Formula & Space group & Functional & Mixing energy relative to Ge3N4 and Sn3N4 in the Fd-3m structure [meV per atom] & Polycrystalline Poisson's ratio ν (Hill average) & Empirically predicted hardness H_V [GPa] & Isotropic aggregate V_P [km/s] & Polycrystalline transverse sound velocity [km/s] & Debye temperature from elastic constants [K] \\
\hline
SnGe2N4 & Fd-3m, cubic & DFT-r2SCAN & 35.48 & 0.248 & 20.21 & 7.619 & 4.410 & 654.7 \\